Computed values

When NaAs (P4/mmm) is calculated with r2SCAN, the density is 4.12 g/cm³, the energy above competing phases is 183 meV/atom, the cohesive energy is 2.31 eV/atom and the states at Fermi level is 0.30 per eV per atom.

When HgGa$_2$Si$_2$Se$_2$ (R-3m) is calculated with r2SCAN+rVV10, the density is 5.32 g/cm³, the energy above competing phases is 38 meV/atom and the cohesive energy is 3.47 eV/atom.

When Au$_3$Cd$_2$In (P-3m1) is calculated with PBEsol, the density is 13.82 g/cm³, the energy above competing phases is 42 meV/atom and the states at Fermi level is 0.26 per eV per atom.

We ran r2SCAN+rVV10 on BiInSe$_3$ (R3m) and found that its density is 6.85 g/cm³, its energy above competing phases is 4 meV/atom and its cohesive energy is 3.21 eV/atom.

When MoGa$_5$ (I4/mcm) is calculated with r2SCAN, the density is 6.90 g/cm³, the energy above competing phases is 195 meV/atom, the cohesive energy is 3.26 eV/atom and the states at Fermi level is 0.42 per eV per atom.

Measurements on SnTe (Fm-3m) find a density of 6.45 g/cm³ (298 K) and a cohesive energy of 568 kJ/mol (heats of formation). We ran r2SCAN+rVV10 on alpha-SnTe and found that its density is 6.40 g/cm³, its energy above competing phases is -40 meV/atom and its cohesive energy is 3.27 eV/atom.

Experiment gives NbBO4 (I41/amd) a density of 5.27 g/cm³ (zircon type, X-ray density). When NbBO$_4$ (I4$_1$/amd) is calculated with r2SCAN, the density is 5.23 g/cm³, the energy above competing phases is -53 meV/atom and the cohesive energy is 6.80 eV/atom.

We ran PBEsol on ScNb$_4$C$_4$N (I4/mmm) and found that its density is 7.22 g/cm³, its energy above competing phases is 26 meV/atom and its states at Fermi level is 0.32 per eV per atom.